compound & system & functional & remark & result \\
\hline
amorphous Si3N4 with 4.3 NH2 and 4.3 NH per nm² & reaction N-H* + MoO2Cl2 → N-MoO2Cl* + HCl at a full inhibitor layer of 1,2,4-triazole (bound by triazole + NH2* → C2H2N3* + NH3; 3.4 per nm²), less one molecule per cell,, 1.16 nm² cell & HSE06-D3(BJ)//r²SCAN+rVV10 & not checked against measurements; its edge-sharing tetrahedra may be unusually reactive; one patch of a glass that a learned potential made; the slab has a lower form & transition-state level, with the zero of energy at the separated reactants 0.05 eV; activation barrier relative to the adsorbed state 1.49 eV; reaction energy to the adsorbed products, relative to the separated reactants -0.14 eV; reaction energy between isolated reactants and isolated products 0.14 eV \\
bare Mo(110) & reaction Mo(CO)6 → Mo(CO)5* + CO* at a full inhibitor layer of pyrrole (bound by pyrrole → C4H4N* + ½ H2; 4.6 per nm²), 1.54 nm² cell & optB88-vdW//r²SCAN+rVV10 & not checked against measurements; a structure isn't fully relaxed; from a constrained structure, not a true saddle & transition-state level, with the zero of energy at the separated reactants 3.30 eV; activation barrier relative to the adsorbed state 4.00 eV; change in transition-state energy due to the inhibitor (inhibited − uninhibited, most favorable site on each) 7.61 eV \\
Ru (0001), bare & reaction TiCl4 → TiCl3* + Cl* at a full inhibitor layer of aniline (bound by aniline → C6H6N* + ½ H2; 1.9 per nm²), 1.57 nm² periodic slab model & rev-vdW-DF2//r²SCAN+rVV10 & not checked against measurements & transition-state level, with the zero of energy at the separated reactants -2.21 eV; activation barrier relative to the adsorbed state 0.05 eV; change in transition-state energy due to the inhibitor (inhibited − uninhibited, most favorable site on each) 0.56 eV; reaction energy to the adsorbed products, relative to the separated reactants -2.36 eV \\
amorphous SiO2 film surface with an areal OH density of 4.1/nm² & reaction O-H* + HfCp2Me2 → O-Hf(C5H5)2Me* + CH4 (HfCp2Me2 = bis(cyclopentadienyl)dimethylhafnium) at a full inhibitor layer of trimethoxy(propyl)silane (bound by Si(nPr)(OMe)3 + H* → SiC5H13O2* + CH4O; 2.8 per nm²), 1.45 nm² periodic slab model & optB88-vdW//r²SCAN+rVV10 & not checked against measurements; from a constrained structure, not a true saddle; one patch of a glass that a learned potential made; the slab has a lower form & transition-state level, with the zero of energy at the separated reactants 3.94 eV; activation barrier relative to the adsorbed state 4.77 eV; change in transition-state energy due to the inhibitor (inhibited − uninhibited, most favorable site on each) 4.99 eV \\
amorphous HfO2 with 6.7 OH per nm² & reaction O-H* + Hf(NMe2)4 → O-Hf(NMe2)3* + HNMe2 (Hf(NMe2)4 = tetrakis(dimethylamido)hafnium), 1.19 nm² cell & rev-vdW-DF2//r²SCAN+rVV10 & r2SCAN+rVV10 missed its lab check on barriers; a lower path may exist; one patch of a glass that a learned potential made & transition-state level, with the zero of energy at the separated reactants -1.67 eV \\
amorphous Ta2O5 with 4.7 OH per nm² & reaction [C6H6N]* + MoCl5 → Cl* + [C6H6N]MoCl4 at a full inhibitor layer of aniline (bound by aniline + OH* → C6H6N* + H2O; 3.9 per nm²), less one molecule per cell,, 1.27 nm² cell & r²SCAN+rVV10 & not checked against measurements; an unconfirmed saddle; one patch of a glass that a learned potential made; the slab has a lower form & transition-state level, with the zero of energy at the separated reactants -0.59 eV \\
bare W(110) & reaction [C5H14NSi]* + Hf(OtBu)4 → OtBu* + [C5H14NSi]Hf(OtBu)3* (Hf(OtBu)4 = tetrakis(tert-butoxo)hafnium) at a full inhibitor layer of (dimethylamino)trimethylsilane (bound by SiMe3(NMe2) → SiC5H14N* + ½ H2; 2.0 per nm²), 1.48 nm² cell & rev-vdW-DF2//r²SCAN+rVV10 & not checked against measurements; from a constrained structure, not a true saddle & transition-state level, with the zero of energy at the separated reactants 2.55 eV; activation barrier relative to the adsorbed state 3.19 eV \\
a-C:H with 36 at.% H (modeled as C96H54) & reaction C=C + H2O → C(OH)-CH of one molecule with one C=C bond, at one 1.34 Å bond picked as typical, with the attacked C bonded to 1 H and 2 C, and the double bond's other C to 1 H and 2 C at angles of 119° and 121° to the bond & r²SCAN+rVV10 & barely checked against measurements; the glass is a bond-switching model; probably about 0.2 eV too low, to judge by coupled cluster on molecules & saddle-point energy (isolated molecule + pristine glass taken as zero) 2.57 eV; barrier height from the molecule's lowest-energy configuration adjacent to the bond 2.52 eV \\
Cu (111), bare & reaction [C5H9O2]* + Ru(tmm)(CO)3 → [C5H9O2]Ru(tmm)(CO)2* + CO (Ru(tmm)(CO)3 = tricarbonyl(trimethylenemethane)ruthenium) at a full inhibitor layer of pivalic acid (bound by tBuCOOH → C5H9O2* + ½ H2; 3.4 per nm²), 1.48 nm² periodic slab model & r²SCAN+rVV10 & not checked against measurements; a higher saddle may lie on the way; an unconfirmed saddle & transition-state level, with the zero of energy at the separated reactants 2.32 eV; activation barrier relative to the adsorbed state 2.78 eV \\
TiN (100), bare & reaction MoO2Br2 → MoO2Br* + Br* at a full inhibitor layer of bis(dimethylamino)dimethylsilane (bound by SiMe2(NMe2)2 → SiC4H12N* + C2H6N*; 1.1 per nm²), 1.78 nm² periodic slab model & r²SCAN+rVV10 & not checked against measurements; from a constrained structure, not a true saddle & transition-state level, with the zero of energy at the separated reactants -3.76 eV; activation barrier relative to the adsorbed state 0.34 eV; change in transition-state energy due to the inhibitor (inhibited − uninhibited, most favorable site on each) 0.44 eV \\
hydrogenated amorphous SiC with 42 atomic percent hydrogen (simulated as Si40C44H60) & reaction Si-CH3 + H2 → Si-H + CH4 of one molecule with one Si-CH3 bond, attack at Si in 4-fold C coordination, breaking a typical 1.86 Å bond to C, which has 3 H and 1 Si nearest neighbors and bond angles of 107°, 113° and 114° with that bond & r²SCAN+rVV10 & barely checked against measurements; the glass is a bond-switching model; other bonds change too; probably about 0.2 eV too low, to judge by coupled cluster on molecules & saddle-point energy (isolated molecule + pristine glass taken as zero) 2.89 eV; barrier height from the molecule's lowest-energy configuration adjacent to the bond 2.93 eV \\
porous carbon-doped oxide (SiCOH) with a methyl-to-silicon ratio of 2:3 (Si27C18O45H54 supercell) & reaction Si-O + HBr → Si-Br + H-O of one molecule with one Si-O bond, minimum from a search over such bonds & rev-vdW-DF2 on r²SCAN+rVV10 geometries & barely checked against measurements; the glass is a bond-switching model; probably about 0.2 eV too low, to judge by coupled cluster on molecules & saddle-point energy (isolated molecule + pristine glass taken as zero) 0.71 eV \\
bare Co(0001) & reaction CoCp2 → Co(C5H5)* + C5H5* (CoCp2 = bis(cyclopentadienyl)cobalt), 0.84 nm² cell & optB88-vdW//r²SCAN+rVV10 & r2SCAN+rVV10 missed its lab check on barriers; from a constrained structure, not a true saddle & transition-state level, with the zero of energy at the separated reactants -0.83 eV \\
Si4O5N2 in the amorphous state & reaction Si-O + HF → Si-F + H-O of one molecule with one Si-O bond, averaged over 3 representative bonds & r²SCAN+rVV10 & barely checked against measurements; a learned potential made the glass; probably about 0.2 eV too low, to judge by coupled cluster on molecules; at some sites the attacked bond doesn't fully break; at some sites a higher saddle may lie on the way & saddle-point energy (isolated molecule + pristine glass taken as zero) 1.03 eV; barrier height from the molecule's lowest-energy configuration adjacent to the bond 1.49 eV \\
amorphous Al2O3 film surface with an areal OH density of 7.2/nm² & reaction O-H* + HfCp2Me2 → O-Hf(C5H5)Me2* + CpH (HfCp2Me2 = bis(cyclopentadienyl)dimethylhafnium), 1.11 nm² periodic slab model & r²SCAN+rVV10 & this method missed its lab check on barriers; a lower path may exist; one patch of a glass that a learned potential made; the slab has a lower form & transition-state level, with the zero of energy at the separated reactants -0.19 eV \\
clean (001) surface of C54-TiSi2 & reaction [C4H10O3P]H* + Hf(NMe2)4 → [C4H10O3P]Hf(NMe2)3* + HNMe2 (Hf(NMe2)4 = tetrakis(dimethylamido)hafnium) at a full inhibitor layer of butylphosphonic acid (bound by BuPO3H2 → PC4H10O3* + H*; 3.8 per nm²), 1.57 nm² periodic slab model & optB88-vdW//r²SCAN+rVV10 & not checked against measurements; other bonds change too; the slab has a lower form; the top may be a constrained point on the way into the layer & transition-state level, with the zero of energy at the separated reactants -0.83 eV \\